Relaxed structures from a DFT study of the gas-phase protolysis Ti(CH3O)2Br2 + CH3OH → Ti(CH3O)3Br + HBr

They can include metastable forms and fragments. Learned potentials proposed many of the starting structures.

A free molecule (2 Br, 2 C, 6 H, 2 O and 1 Ti atoms, singlet), relaxed in ωB97X-D3(BJ):
13
pbc="F F F"
Ti 0.541 -0.451 -0.989
Br -0.71 -1.642 -2.596
Br 2.503 0.45 -1.942
C 0.722 -1.653 1.761
H 1.697 -1.651 2.274
H 0.094 -0.844 2.169
H 0.226 -2.621 1.932
O 0.924 -1.472 0.377
C -1.234 2.027 -0.604
H -0.607 2.852 -0.978
H -1.668 2.309 0.368
H -2.043 1.827 -1.323
O -0.445 0.87 -0.446

A free molecule (1 Br, 3 C, 9 H, 3 O and 1 Ti atoms, singlet), relaxed in ωB97X-D3(BJ):
17
pbc="F F F"
Ti 0.802 0.017 -0.224
Br 3.102 0.079 -0.882
C -0.185 2.715 0.666
H -0.851 2.859 1.533
H 0.587 3.501 0.677
H -0.777 2.806 -0.26
O 0.427 1.449 0.746
C 0.328 -1.884 2.059
H 1.222 -2.442 2.38
H -0.547 -2.552 2.116
H 0.174 -1.031 2.741
O 0.498 -1.439 0.733
C -0.986 -0.851 -2.487
H -0.461 -1.015 -3.442
H -1.964 -0.386 -2.694
H -1.149 -1.826 -1.996
O -0.221 0.001 -1.666

The reactants' complex (2 Br, 3 C, 10 H, 3 O and 1 Ti atoms, singlet), relaxed in ωB97X-D3(BJ):
19
pbc="F F F"
Ti 0.119 0.496 -0.197
Br 2.519 0.438 -0.424
Br -1.425 2.004 -1.344
C -0.946 -1.544 1.615
H -0.29 -2.385 1.89
H -1.987 -1.901 1.561
H -0.87 -0.758 2.384
O -0.559 -1.041 0.352
C 0.36 2.675 1.873
H 1.435 2.905 1.79
H 0.071 2.645 2.935
H -0.223 3.455 1.354
O 0.102 1.427 1.279
C 0.479 -1.735 -2.491
H 1.452 -1.902 -2.012
H 0.57 -1.899 -3.575
H -0.269 -2.414 -2.055
O 0.131 -0.368 -2.233
H -0.668 -0.098 -2.706
